| Compound | Symmetry | System | Functional | Remark | Result |
|---|---|---|---|---|---|
| Co-for-Zr substitution in a freestanding 1T-phase ZrS₂ monolayer | - | - | r2SCAN+rVV10 + SOC | such values missed their lab check | acceptor ionization energy (0/-1) 0.44 eV; (0/-1) level's depth below the conduction band minimum 1.05 eV; absolute (0/-1) transition level (vacuum level = 0) -6.32 eV; (-1/-2) level relative to the valence band maximum 1.46 eV; (-1/-2) level's depth below the conduction band minimum 0.03 eV; absolute (-1/-2) transition level (vacuum level = 0) -5.30 eV |
| rhombohedral AlLaO₃ | - | Ce on the Al site | r2SCAN with HSE06 band edges | less sure for a partly filled d or f shell; r2SCAN misplaces the host's 4f levels; the host's gap may be too narrow; not checked against measurements | (+1/0) level relative to the valence band maximum 4.32 eV; donor ionization energy (+1/0) 1.00 eV |
| zircon-type ZrSiO₄ | - | Cr on the Zr site | DD-RSH-CAM | less sure for a partly filled d or f shell; this method missed its lab check | (+1/-1) level relative to the valence band maximum 1.60 eV; (+1/-1) level's depth below the conduction band minimum 6.40 eV |
| rhombohedral TiBaO₃ | - | Ta at an interstitial site | DD-RSH-CAM | a lower state may be missing; spin-orbit coupling matters here, and is left out; less sure for a partly filled d or f shell; the guest may have taken a host atom's site; this method missed its lab check | (+4/+3) level relative to the valence band maximum 3.60 eV; (+4/+3) level's depth below the conduction band minimum 1.59 eV |
| Al₂SbAs | No. 115 | Sn on the As site, alloy with an ordered atomic arrangement | DD-RSH-CAM | not converged with the cell's size; spin-orbit coupling matters here, and is left out; a charge may not be stable; this method missed its lab check | (+1/0) level relative to the valence band maximum 0.01 eV; donor ionization energy (+1/0) 1.41 eV |
| AlGaSb₂ | No. 115 | Zr on the Ga site, alloy with an ordered atomic arrangement | DD-RSH-CAM | spin-orbit coupling matters here, and is left out; less sure for a partly filled d or f shell; this method missed its lab check | (+1/0) level relative to the valence band maximum 0.60 eV; donor ionization energy (+1/0) 0.56 eV |
| beta-Ga₂O₃ | - | complex of Li on the Ga site and H at an interstitial site, 4-coordinate Ga site, mean Ga–O bond length 1.84 Å, spin-only moments 1 μB (charge 0) and 0 μB (charge -1) | DD-r2SCAN | - | acceptor ionization energy (0/-1) 2.14 eV; (0/-1) level's depth below the conduction band minimum 3.41 eV |
| single Ni interstitial in amorphous SiOₓ, x = 1.5 | - | mean of per-cell minimum-energy sites | DD-PBE0 on r2SCAN geometries | not checked against measurements; the glass is a bond-switching model | acceptor ionization energy (0/-1) 4.17 eV |
| cubic InP | No. 216 | complex of N on the P site and a P vacancy defect, lowest formation energy configuration for each q | DD-r2SCAN | - | (+1/-1) level relative to the valence band maximum 0.97 eV; pressure derivative of the (+1/-1) level position above the valence-band maximum -49 meV/GPa; rate of change with pressure of EC − ET for the (+1/-1) level 137 meV/GPa |
| m-HfO₂ | - | oxygen divacancy, O sites with 4 Hf ligands, mean bond length 2.20 Å, and 3 Hf ligands, mean bond length 2.08 Å, net spin moment 1 μB when the charge is +1 and 0 μB when it is 0 | DD-r2SCAN | - | (+1/0) level relative to the valence band maximum 4.68 eV; donor ionization energy (+1/0) 1.90 eV |
| MgZn3Se4 | P-43m | interstitial Au, an ordered alloy | DD-RSH-CAM | a lower state may be missing; spin-orbit coupling matters here, and is left out; less sure for a partly filled d or f shell; a charge may not be stable; this method missed its lab check | (+1/0) level relative to the valence band maximum 2.90 eV; donor ionization energy (+1/0) 0.47 eV; acceptor ionization energy (0/-1) 2.96 eV; (0/-1) level's depth below the conduction band minimum 0.41 eV |
| wurtzite AlN | No. 186 | complex of Ca on the Al site and Si on the Al site, lowest formation energy configuration for each q | DD-r2SCAN | not checked against measurements | (+1/0) level relative to the valence band maximum 1.22 eV; pressure derivative of the (+1/0) level position above the valence-band maximum 1 meV/GPa; rate of change with pressure of EC − ET for the (+1/0) level 43 meV/GPa |
| Nb adatom defect in free-standing monolayer MoS₂ (2H phase) | - | - | dielectric-dependent range-separated hybrid r2SCAN | the same atoms are lower as another defect; a charge is only barely stable; such values missed their lab check | acceptor ionization energy (0/-1) 2.72 eV; (0/-1) level's depth below the conduction band minimum 0.03 eV; absolute (0/-1) transition level (vacuum level = 0) -3.94 eV |
| 4H-SiC | No. 186 | complex of Cl on the C site and vanadium on the Si site, on the quasi-cubic site of C and the quasi-cubic site of Si, net spin 2 μB at charge +2 and 3 μB at charge +1 | DD-r2SCAN | the spin is unsure | (+2/+1) level relative to the valence band maximum 2.34 eV; (+2/+1) level's depth below the conduction band minimum 1.16 eV |
| rhombohedral Bi₂Se₃ | No. 166 | Sn on the Se site, 6c site, 3-fold coordinated by bismuth, average site–Bi distance 2.85 Å | DD-RSH-CAM | spin-orbit coupling matters here, and is left out; a less sure level; a charge may not be stable; this method missed its lab check | acceptor ionization energy (0/-1) 0.72 eV; (0/-1) level's depth below the conduction band minimum 0.03 eV |
| alpha-BeO | - | Li on the Be site, spin-polarized, total moment 2 μB at charge state +1 and 1 μB at charge state 0 | HISS | this method missed its lab check | (+1/0) level relative to the valence band maximum 0.59 eV; donor ionization energy (+1/0) 10.26 eV |
| hexagonal La2O3 | P-3m1 | Hf on La's site next to interstitial H, in its lowest form at each charge | r2SCAN | not checked against measurements | (+2/0) level relative to the valence band maximum 2.60 eV; pressure derivative of the (+2/0) level position above the valence-band maximum -8 meV/GPa; rate of change with pressure of EC − ET for the (+2/0) level 10 meV/GPa |
| an adatom of Cr on free-standing monolayer InSe | - | - | dielectric-dependent range-separated hybrid r2SCAN | the defect holds the carrier little better than the perfect sheet does; such values missed their lab check | (+2/+1) level relative to the valence band maximum 0.10 eV; (+2/+1) level's depth below the conduction band minimum 3.07 eV; absolute (+2/+1) transition level (vacuum level = 0) -6.84 eV |
| diamond cubic Si | Fd-3m | Bi on Si's site next to interstitial N, net spin 1 μB at charge +1 and 0 μB at charge 0 | HSE06 | - | (+1/0) level relative to the valence band maximum 0.34 eV; donor ionization energy (+1/0) 0.80 eV |
| MgO | No. 225 | Zr on the Mg site, spin-polarized, total moment 1 μB at charge state +1 and 2 μB at charge state 0 | HSE06 | - | (+1/0) level relative to the valence band maximum 5.87 eV; donor ionization energy (+1/0) 0.67 eV |
| rutile GeO₂ | - | Rh on the Ge site | G0W0 from r2SCAN + r2SCAN relaxation energies | less sure for a partly filled d or f shell; the host's gap may be too narrow; not converged with the cell's size; not checked against measurements | acceptor ionization energy (0/-1) 2.45 eV |
| beta-MoSi2 | P6222 | interstitial Mn | HSE06 | an unsure finite-size correction; a lower state may be missing; less sure for a partly filled d or f shell; a charge may not be stable; this method missed its lab check | (-1/-2) level relative to the valence band maximum 0.49 eV; (-1/-2) level's depth below the conduction band minimum 0.05 eV |
| cubic diamond (C) | - | S at a substitutional site, spin-polarized, total moment 0 μB at charge state +2 and 1 μB at charge state +1 | HISS | this method missed its lab check | (+2/+1) level relative to the valence band maximum 2.88 eV; (+2/+1) level's depth below the conduction band minimum 3.14 eV |
| interstitial Sr in amorphous Si₂N₂O | - | mean of per-cell minimum-energy sites | PBEsol on r2SCAN geometries | not checked against measurements; a learned potential made the glass; the guest binds to a flaw of the glass in some cells | (+2/0) level relative to the valence band maximum 1.47 eV |
| ZrHfO₄ | No. 4 | Pb on the Hf site, alloy with an ordered atomic arrangement | DD-RSH-CAM | spin-orbit coupling matters here, and is left out | (0/-2) level relative to the valence band maximum 3.71 eV; (0/-2) level's depth below the conduction band minimum 3.01 eV |
| BiSbTe₃ | No. 10 | Al at an interstitial site, alloy with an ordered atomic arrangement | DD-RSH-CAM | an unsure finite-size correction; a lower state may be missing; spin-orbit coupling matters here, and is left out; a charge may not be stable; this method missed its lab check | (+3/+1) level relative to the valence band maximum 0.23 eV; (+3/+1) level's depth below the conduction band minimum 0.24 eV |
| Al4Sb3As | P-43m | Nb on Al's site, an ordered alloy | HSE06 | spin-orbit coupling matters here, and is left out; less sure for a partly filled d or f shell; a charge may not be stable | acceptor ionization energy (0/-1) 1.39 eV; (0/-1) level's depth below the conduction band minimum 0.04 eV |
| interstitial Ge in amorphous Si₄O₅N₂ | - | mean of per-cell minimum-energy sites | PBEsol on r2SCAN geometries | not checked against measurements; a learned potential made the glass | (+2/0) level relative to the valence band maximum 1.40 eV |
| corundum (Al₂O₃) | - | complex of Ge on the Al site and Mg on the Al site, lowest formation energy configuration for each q | HSEsol | not checked against measurements | (+1/0) level relative to the valence band maximum 0.15 eV; pressure derivative of the (+1/0) level position above the valence-band maximum -8 meV/GPa; rate of change with pressure of EC − ET for the (+1/0) level 58 meV/GPa |
| orthorhombic Sb₂Se₃ | No. 62 | P on the Se site, 4c site, 3-fold coordinated by antimony, average site–Sb distance 2.87 Å | DD-RSH-CAM | this method missed its lab check | (+1/-1) level relative to the valence band maximum 0.61 eV; (+1/-1) level's depth below the conduction band minimum 0.76 eV |
| Al₃YN₄ | No. 8 | Pb on the Al site, ordered-alloy cell, site 2a, N coordination number 4, mean interatomic distance to these N atoms 1.96 Å | DD-RSH-CAM | spin-orbit coupling matters here, and is left out; a charge may not be stable; this method missed its lab check | (+1/0) level relative to the valence band maximum 2.52 eV; donor ionization energy (+1/0) 1.73 eV; acceptor ionization energy (0/-1) 2.53 eV; (0/-1) level's depth below the conduction band minimum 1.73 eV; (-1/-2) level relative to the valence band maximum 4.06 eV; (-1/-2) level's depth below the conduction band minimum 0.20 eV |
| cubic GaAs | - | W at an interstitial site, spin-polarized, total moment 1 μB at charge state +1 and 0 μB at charge state 0 | HISS | this method missed its lab check | (+1/0) level relative to the valence band maximum 1.17 eV; donor ionization energy (+1/0) 0.55 eV |